{"compound": "La6CoRhIn2", "space_group": "P-1", "method": "r2SCAN meta-GGA", "partial DOS of La 5d states at EF per eV and La atom": 0.82, "partial DOS of La 4f states at EF per eV and La atom": 0.11, "partial DOS of Co 3d states at EF per eV and Co atom": 0.19, "partial DOS of Rh 4d states at EF per eV and Rh atom": 0.21, "partial DOS of In 5s states at EF per eV and In atom": 0.012, "partial DOS of In 5p states at EF per eV and In atom": 0.84}
{"compound": "L21 GdPd2In", "method": "r2SCAN meta-GGA", "partial DOS of Gd 5d states at EF per eV and Gd atom": 0.64, "partial DOS of Gd 4f states at EF per eV and Gd atom": 0.021, "partial DOS of Pd 4d states at EF per eV and Pd atom": 0.23, "partial DOS of In 5s states at EF per eV and In atom": 0.045, "partial DOS of In 5p states at EF per eV and In atom": 0.68}
{"compound": "HoFe6Ga6", "space_group": "Immm", "method": "r2SCAN meta-GGA", "partial DOS of Ho 5d states at EF per eV and Ho atom": 0.37, "partial DOS of Fe 3d states at EF per eV and Fe atom": 0.48, "partial DOS of Ga 4s states at EF per eV and Ga atom": 0.024, "partial DOS of Ga 4p states at EF per eV and Ga atom": 0.26}
{"compound": "ScPd3Cu2", "space_group": "Cmmm", "method": "r2SCAN meta-GGA", "partial DOS of Sc 3d states at EF per eV and Sc atom": 0.58, "partial DOS of Pd 4d states at EF per eV and Pd atom": 0.17, "partial DOS of Cu 3d states at EF per eV and Cu atom": 0.097}
{"compound": "Ca3AgGa3Sn2", "space_group": "P-62m", "method": "r2SCAN meta-GGA", "partial DOS of Ca 3d states at EF per eV and Ca atom": 0.17, "partial DOS of Ag 4d states at EF per eV and Ag atom": 0.042, "partial DOS of Ga 4s states at EF per eV and Ga atom": 0.069, "partial DOS of Ga 4p states at EF per eV and Ga atom": 0.20, "partial DOS of Sn 5s states at EF per eV and Sn atom": 0.021, "partial DOS of Sn 5p states at EF per eV and Sn atom": 0.21}
{"compound": "LaPd5Ag2", "space_group": "I4/mmm", "method": "r2SCAN meta-GGA", "partial DOS of La 5d states at EF per eV and La atom": 0.31, "partial DOS of La 4f states at EF per eV and La atom": 0.025, "partial DOS of Pd 4d states at EF per eV and Pd atom": 0.091, "partial DOS of Ag 4d states at EF per eV and Ag atom": 0.048}
{"compound": "ZrPtCu", "space_group": "I4mm", "method": "r2SCAN meta-GGA", "partial DOS of Zr 4d states at EF per eV and Zr atom": 0.60, "partial DOS of Pt 5d states at EF per eV and Pt atom": 0.16, "partial DOS of Cu 3d states at EF per eV and Cu atom": 0.037}
{"compound": "BaMnGe", "space_group": "P4/nmm", "method": "r2SCAN meta-GGA", "partial DOS of Ba 5d states at EF per eV and Ba atom": 0.096, "partial DOS of Mn 3d states at EF per eV and Mn atom": 0.095, "partial DOS of Ge 4s states at EF per eV and Ge atom": 0.001, "partial DOS of Ge 4p states at EF per eV and Ge atom": 0.094}
{"compound": "CoPt12Zn3", "space_group": "P4/mmm", "method": "r2SCAN meta-GGA", "partial DOS of Co 3d states at EF per eV and Co atom": 0.63, "partial DOS of Pt 5d states at EF per eV and Pt atom": 0.80, "partial DOS of Zn 3d states at EF per eV and Zn atom": 0.013}
{"compound": "ZnInGa6", "space_group": "P4/mmm", "method": "r2SCAN meta-GGA", "partial DOS of Zn 3d states at EF per eV and Zn atom": 0.011, "partial DOS of In 5s states at EF per eV and In atom": 0.13, "partial DOS of In 5p states at EF per eV and In atom": 0.22, "partial DOS of Ga 4s states at EF per eV and Ga atom": 0.12, "partial DOS of Ga 4p states at EF per eV and Ga atom": 0.25}
{"compound": "InHfTe2", "space_group": "R3m", "method": "r²SCAN+rVV10", "partial DOS of In 5s states at EF per eV and In atom": 0.064, "partial DOS of In 5p states at EF per eV and In atom": 0.59, "partial DOS of Hf 5d states at EF per eV and Hf atom": 0.88, "partial DOS of Te 5s states at EF per eV and Te atom": 0.019, "partial DOS of Te 5p states at EF per eV and Te atom": 0.082}
{"compound": "Sc2Rh5GeB2", "space_group": "P4/mbm", "method": "r2SCAN meta-GGA", "partial DOS of Sc 3d states at EF per eV and Sc atom": 0.16, "partial DOS of Rh 4d states at EF per eV and Rh atom": 0.19, "partial DOS of Ge 4s states at EF per eV and Ge atom": 0.056, "partial DOS of Ge 4p states at EF per eV and Ge atom": 0.13, "partial DOS of B 2p states at EF per eV and B atom": 0.093}